We ran HSE06 (relaxed in HSE06) on an interstitial O2 molecule in amorphous In-Ga-Zn oxide (In:Ga:Zn = 1:3:2) (at a site beside a void where it rests at charge 0 as a triplet O2 molecule, with O bonded to In at 2.39 Å, and O bonded to Zn at 2.41 Å) (remark: a learned potential made the glass; not checked against measurements, and a related check on crystals missed; one site in one model) and found that its effective correlation energy U is 0.35 eV.